DFT results

At the HSE06 + one-dimensional multiphonon theory level, H$_\text{i}$ in 4H-silicon carbide (spin-polarized, total moment 0 μB at charge state +1 and 1 μB at charge state 0) (remark: one charge is never the lowest (negative U); one vibration describes it poorly; from an extrapolated curve; other routes probably dominate; such values missed their lab check badly, and real capture can be far faster) shows an electron capture cross-section σ$_n$ at 300 K via direct multiphonon emission, defect charge q = +1 before capture of 1.8e-15 cm², an electron capture cross-section σ$_n$ at 150 K via direct multiphonon emission, defect charge q = +1 before capture of 3.3e-15 cm², an electron capture cross-section σ$_n$ at 450 K via direct multiphonon emission, defect charge q = +1 before capture of 1.6e-15 cm², an electron capture coefficient C$_n$ at 300 K by direct multiphonon capture, initial charge state +1 of 3.5e-08 cm³/s and a thermal activation energy of σ$_n$ near 300 K, electron capture at q = +1 of -0.02 eV.
At the r2SCAN + one-dimensional multiphonon theory with HSE06 coupling level, Ta on Si's site in β-Si3N4 (P63/m) (net spin 1 μB at charge 0 and 0 μB at charge -1) (remark: the spin is unsure; a lower electronic state was found; from an extrapolated curve; other routes probably dominate; such values missed their lab check badly, and real capture can be far faster) shows a hole trapping cross-section at 300 K, direct multiphonon mechanism, trap charge -1 before capture of 3.1e-24 cm².
At the HISS + one-dimensional multiphonon theory with HSE06 coupling level, Zr$_\text{Hf}$-V$_\text{O}$ in baddeleyite-type hafnia (O site in a shell of 4 Hf, mean radius 2.20 Å, charge states -1 and -2 with net moments of 1 μB and 0 μB respectively) (remark: the spin is unsure; such values missed their lab check badly, and real capture can be far faster) shows an electron capture cross-section σ$_n$ at 300 K via direct multiphonon emission, defect charge q = -1 before capture of 9.4e-18 cm².
At the r2SCAN + one-dimensional multiphonon theory with HSE06 coupling level, S$_\text{Si}$ in silicon-I (spin-polarized, total moment 0 μB at charge state +2 and 1 μB at charge state +1) (remark: other routes probably dominate; such values missed their lab check badly, and real capture can be far faster) shows a hole trapping cross-section at 300 K, direct multiphonon mechanism, trap charge +1 before capture of 2.2e-22 cm².
At the HSE06 + one-dimensional multiphonon theory level, Sb$_\text{Ga}$ in wurtzite gallium(III) nitride (spin-polarized, total moment 1 μB at charge state +1 and 0 μB at charge state 0) (remark: one vibration describes it poorly; from an extrapolated curve; other routes probably dominate; such values missed their lab check badly, and real capture can be far faster) shows a hole trapping cross-section at 300 K, direct multiphonon mechanism, trap charge 0 before capture of 2.9e-23 cm², a hole trapping cross-section at 150 K, direct multiphonon mechanism, trap charge 0 before capture of 6.6e-24 cm², a hole trapping cross-section at 450 K, direct multiphonon mechanism, trap charge 0 before capture of 1.3e-22 cm², a C$_p$ (300 K, direct multiphonon capture, defect charge q = 0 before capture) of 2.9e-16 cm³/s and an activation energy of the hole capture cross section near 300 K for charge state 0 of 0.08 eV.
According to HSE06 + one-dimensional multiphonon theory, Ag on Ti's site in rutile TiO2 (P42/mnm) (net spin 1 μB at charge -2 and 0 μB at charge -3) (remark: depends on the cell's size; the host also self-traps holes; from an extrapolated curve; other routes probably dominate; depends on where the coupling is taken; such values missed their lab check badly, and real capture can be far faster) has a hole trapping cross-section at 300 K, direct multiphonon mechanism, trap charge -3 before capture of 9.4e-23 cm², a hole trapping cross-section at 150 K, direct multiphonon mechanism, trap charge -3 before capture of 6.7e-23 cm², a hole trapping cross-section at 450 K, direct multiphonon mechanism, trap charge -3 before capture of 2e-22 cm², a C$_p$ (300 K, direct multiphonon capture, defect charge q = -3 before capture) of 6.8e-16 cm³/s and an activation energy of the hole capture cross section near 300 K for charge state -3 of 0.03 eV.
According to r2SCAN + one-dimensional multiphonon theory with HSE06 coupling, V$_\text{O}$-V$_\text{O}$ in β-gallium(III) oxide (C2/m) (O sites: CN = 3 to Ga, d$_{avg}$ = 1.91 Å, and CN = 3 to Ga, d$_{avg}$ = 1.87 Å, M = 0 μB (q = +2), 1 μB (q = +1)) (remark: one charge is never the lowest (negative U); from an extrapolated curve; near or past the s-wave limit, so it only shows fast capture; such values missed their lab check badly, and real capture can be far faster) has an electron capture cross-section σ$_n$ at 300 K via direct multiphonon emission, defect charge q = +2 before capture of 4.1e-14 cm².
At the DD-r2SCAN + one-dimensional multiphonon theory with HSE06 coupling level, Zn$_\text{Si}$ in α-quartz silicon dioxide (M$_{tot}$ = 1 μ_B at q = +1, M$_{tot}$ = 0 μ_B at q = 0, metastable state at q = +1) (remark: it has rearranged away from the named sites; the same atoms are lower as another defect; one vibration describes it poorly; from an extrapolated curve; other routes probably dominate; such values missed their lab check badly, and real capture can be far faster) shows a hole trapping cross-section at 300 K, direct multiphonon mechanism, trap charge 0 before capture of 4.9e-18 cm².